First-principles data

the aqueous cleavage of the Si-N bond of Si(NH2)2F-NHSiH3 (a cluster model of silicon nitride) by HF2⁻, 3 further explicit waters, etchant at 1 mol/L, associative path by PBE0-D3(BJ)/SMD//B3LYP-D4 (remark: this method missed its lab check) → ΔG(INT3, adduct) vs. separated reactants at 25 °C 7.5 kJ/mol, fourth transition-state free energy with respect to infinitely separated reactants (hydrogen transfer, 25 °C) 19.2 kJ/mol, ΔG(INT4) vs. separated reactants (adduct, 25 °C) 22.0 kJ/mol, G_rel of the 5th TS (Si-N bond scission, T = 25 °C, referenced to separated reactants) 28.4 kJ/mol, free energy of the product complex with respect to the isolated reactants at 25 °C -42.3 kJ/mol
holes self-trapped as a peroxide in the +2 charge state in amorphous indium zinc oxide (In:Zn atomic ratio 2:1), on atoms within a few Å of an O site at the top of the valence band, originally bonded to Zn at 1.88 Å, Zn at 1.90 Å, In at 2.05 Å, Fermi level at the conduction band minimum, against the perfect film by HSE06 (relaxed in HSE06) (remark: a learned potential made the glass; not checked against measurements, and a related check on crystals missed; one site in one model) → E_f (q = +2) 2.13 eV
dimerized Si(100)-(2×1) surface saturated with one H atom per dimer atom, reaction Si-H* + Ru(dmpd)2 → Si-Ru(dmpd)* + Hdmpd (with further changes of bonds; Ru(dmpd)2 = bis(2,4-dimethylpentadienyl)ruthenium), 1.18 nm² cell by optB88-vdW//r2SCAN+rVV10 (remark: not checked against measurements; other bonds change too) → ΔE_rxn (separated reactants → separated products) -0.12 eV, ΔE_des (gaseous product) 0.62 eV
reaction Ru(acac)* + O* → Ru(CH3C(O)CHC(CH2)O)* + OH* on Ru(10-15), acac: acetylacetonate by harmonic transition-state theory on RPBE//rev-vdW-DF2 → common logarithm of the rate constant of the forward reaction in s⁻¹ per site, at 200 °C and unit coverages -5.3, common logarithm of the rate constant of the forward reaction in s⁻¹ per site, at 300 °C and unit coverages -2.3, common logarithm of the rate constant of the forward reaction in s⁻¹ per site, at 400 °C and unit coverages -0.1, log10 of the reverse rate constant in s⁻¹ at 300 °C, per site at unit coverages -3.5